Simulation summary

Crystal	Symmetry	Method	Result
Mn₂OSe	P4/mmm, #123	r2SCAN+rVV10	E_f -1.35 eV atom⁻¹
Bi2O2Te	I4/mmm	r2SCAN+D4	net magnetic moment μ 0.00 μ_B/atom
ReTeS	F4̄3m, #216	HSE06	calculated smallest valence-to-conduction band separation at the same k-point 1.17 eV
RuPSe	P2₁/c, #14	HSE06	calculated smallest valence-to-conduction band separation at the same k-point 2.18 eV
CoB2O3F2	Cm	r2SCAN+U+rVV10	volume 9.7 Å3/atom
Pb₂IF₃	Cmcm, #63	HSE06	calculated smallest valence-to-conduction band separation at the same k-point 3.92 eV
Cu₂Co₉O₁₁ (copper cobalt oxide)	C2/m, #12	r2SCAN+U	E_f -1.13 eV atom⁻¹
intermetallic W₂NiIr₄Ga	I4/mmm, #139	r2SCAN	calculated energy band gap 0.00 eV
CsAl₂F₇ (cesium aluminum fluoride)	P2/m, #10	r2SCAN0	volume 14.7 Å3/atom
AuIn2AsTe2	C222	r2SCAN+rVV10	K_0 29 GPa
Cs₂CoCrS₄ (cesium cobalt chromium sulfide)	Fddd, #70	r2SCAN+rVV10	net magnetic moment μ 0.00 μ_B/atom
Co₃PtH (cobalt platinum hydride)	Pm3̄m, #221	PBEsol	net magnetic moment μ 0.97 μ_B/atom